Computed values

compound & case & method & remark & binding energy E$_{b}$ of the silicon 2p3/2 level with respect to the vacuum level of the surface without adsorbates (calibrated to one measured line) [eV] & Si 2p3/2 core-level shift with respect to the substrate line [eV] \\
\hline
H-terminated Si(111) (one H per top-layer Si atom) & surface Si atom (bonded to 3 Si, and to C of the adsorbate; 0.1 Å below the adsorbate-free surface's top heavy atom) beside reacted CF2 (turned into CHF2 (with H from the slab, on Si)), coverage 0.87 per nm² & PBEsol ΔSCF on r²SCAN+rVV10 geometries & other products may be lower & 104.34 & 0.21 \\